{"compound": "CuInGeSe₄", "space_group": "I4̄", "system": "(001)-plane biaxial strain: +2%, cell clamped out of plane", "method": "PBEsol", "strain-induced change in total energy [meV/atom]": 4.081}
{"compound": "Sc2AlGaO6", "space_group": "Cm", "system": "+1.2% biaxial strain in the (010) plane", "method": "PET-OMat-S (machine-learned potential)", "average volume per atom [Å^3/atom]": 11.5}
{"compound": "Ba₃HfTi₂O₉", "space_group": "Cm", "system": "(001) biaxial strain, ε = -2.25%", "method": "PBEsol", "average volume per atom [Å^3/atom]": 12.8}
{"compound": "rocksalt cadmium(II) sulfide", "method": "GW (G₀W₀@PBE)", "computed band gap [eV]": 0.98, "expt.": "CdS (wurtzite, P63mc): band gap = 2.42 eV (at Γ)"}
{"compound": "cubic double perovskite ScPb₂SbO₆", "method": "HSE06", "computed band gap [eV]": 4.06}
{"compound": "InVSi₂S₂", "space_group": "P4mm", "method": "revTPSS", "remark": "doubtful: it includes the strain energy of another functional's geometry", "E_form [eV per atom]": -0.22}
{"compound": "ZrSe", "space_group": "P6₃/mmc", "method": "LDA", "frequency of the lowest Γ-point optical mode (negative values denote imaginary frequencies) [cm^-1]": 173.3}
{"compound": "HgCd₃S₂Se₂", "space_group": "P3m1", "method": "Stillinger-Weber (force field)", "average volume per atom [Å^3/atom]": 26.3}
{"compound": "orthorhombic lanthanum orthotantalate", "system": "(001) biaxial strain, ε = +1.5%", "method": "LDA", "electron band mass [m_e]": 1.01}
{"compound": "ordered Ta₀.₅Nb₀.₅Mo", "space_group": "P2/m", "method": "PET-MAD-S 1.6 (machine-learned potential)", "average volume per atom [Å^3/atom]": 16.8}
{"compound": "GaCu₂InO₄", "space_group": "P3̄m1", "method": "r²SCAN+D3(BJ)", "elastic constant C33 [GPa]": 439.5, "elastic constant C44 [GPa]": 23.18, "Poisson's ratio (Hill)": 0.364, "isotropic aggregate V_P [km/s]": 5.832, "aggregate shear-wave velocity V_S [km/s]": 2.700, "Debye temperature from elastic wave velocities [K]": 394.0}
{"compound": "Tl2HCl", "space_group": "P4/mbm", "method": "HSE06@PBE", "computed band gap [eV]": 1.39}
{"compound": "TiV₄Si₃", "space_group": "I4/mcm", "system": "(001)-plane biaxial strain: +2.4%, cell clamped out of plane", "method": "r2SCAN", "strain-induced change in total energy [meV/atom]": 21.65, "average in-plane stress (σ_xx + σ_yy)/2 (tensile > 0) [GPa]": 10.57}
{"compound": "AlYO₃", "space_group": "P3m1", "system": "under 4 GPa", "method": "PBEsol", "frequency of the lowest Γ-point optical mode (negative values denote imaginary frequencies) [cm^-1]": 149.8}
{"compound": "YSc₂In₂N₅", "space_group": "Imm2", "system": "+0.5% [100] uniaxial strain", "method": "PBE", "lattice parameter a [Å]": 3.325, "cell length b [Å]": 4.703, "unit-cell parameter c [Å]": 16.44, "density [g/cm^3]": 6.180, "average nearest-neighbor distance [Å]": 2.305, "shortest In–neighbor distance in the first coordination shell [Å]": 2.321}
{"compound": "NaBiTi2O6", "space_group": "I-42m", "method": "PBE", "remark": "doubtful", "orientationally averaged effective hole mass (harmonic average) [m_e]": 1.868}
{"compound": "cubic perovskite rubidium niobate", "system": "in the unit cell of KNbO₃", "method": "MACE-MPA-0 (machine-learned potential)", "shear modulus (VRH average) [GPa]": 114.9, "E_Hill [GPa]": 286.1, "elastic constant C11 [GPa]": 375.4, "elastic constant C12 [GPa]": 92.95, "elastic constant C44 [GPa]": 100.0, "Poisson's ratio (Hill)": 0.245}
{"compound": "Mg₄SnSe₄Te", "space_group": "R3m", "method": "PET-OMat-S (machine-learned potential)", "remark": "without LO-TO splitting", "top zone-centre optical mode [cm^-1]": 297}
{"compound": "hexagonal yttrium disilicide", "system": "(0001)-plane biaxial strain: +3%, cell clamped out of plane", "method": "PBEsol+SOC", "computed band gap [eV]": 0.00, "expt.": "unstrained YSi2 (phase not stated): band gap = 0 eV (metallic, no gap)"}
{"compound": "In6P5As", "space_group": "P3m1", "method": "MACE-MPA-0 (machine-learned potential)", "bulk modulus [GPa]": 66}
{"compound": "Si₆C", "space_group": "R3m", "system": "-2.25% [112̄0] uniaxial strain", "method": "GFN1-xTB (tight binding)", "electronic density of states near the Fermi level (within about 0.4 eV) [states/eV per atom]": 0.097, "strain-induced change in total energy [meV/atom]": -5.003, "applied uniaxial stress (σ > 0 for tension) [GPa]": 1.107}
{"compound": "Sc₂Mo₂MnGe₃", "space_group": "Ibam", "method": "PBE", "magnetic moment per atom [μB/atom]": 0.28}
{"compound": "ordered Ge₀.₁₈₇₅Si₀.₈₁₂₅", "space_group": "Cm", "system": "(001)-plane biaxial strain: +1.6%, cell clamped out of plane", "method": "GFN1-xTB (tight binding)", "remark": "doubtful", "electron band mass [m_e]": 0.34}
{"compound": "InGaN2", "space_group": "P3m1", "method": "PW91", "average volume per atom [Å^3/atom]": 14.2}